B3LYP-D4/C-PCM run on third transition state in the aqueous oxidation of the Ge-Si bond of Ge(OH)2F-SiH3 (a cluster model of SiGe) by HO2⁻, 3 further explicit waters, etchant at 1 mol/L, multistep oxidation; at this point: Ge-O forms, Ge-Si breaks, O-O breaks and H transfer finished: Ge-Si distance (bond to the leaving group) = 2.797 Å, magnitude of the imaginary frequency = 322 cm-1, Ge-O distance (forming bond) = 2.484 Å, angle between the forming bond and the bond to the leaving group = 38 degrees
B3LYP-D4/C-PCM run on first intermediate in the aqueous oxidation of the Ge-Si bond of Ge(OH)2-Si on an edge of a ten-atom cage cut from silicon and capped with H, as on a (100) face, with Si elsewhere (a cluster model of SiGe) by H2O2, 3 further explicit waters, etchant at 1 mol/L, multistep oxidation; at this point: with the bond whole finished: Ge-Si distance (bond to the leaving group) = 2.746 Å
B3LYP-D4/C-PCM run on first transition state in the aqueous cleavage of the Ge-Si bond of Ge(OH)-Si at a corner of a ten-atom cage cut from silicon and capped with H, as on a (111) face, with Si elsewhere (a cluster model of SiGe) by OH⁻, 3 further explicit waters, etchant at 1 mol/L, associative path; at this point: Ge-O forms finished: Ge-Si distance (bond to the leaving group) = 2.486 Å, magnitude of the imaginary frequency = 77 cm-1, Ge-O distance (forming bond) = 2.428 Å, angle between the forming bond and the bond to the leaving group = 174 degrees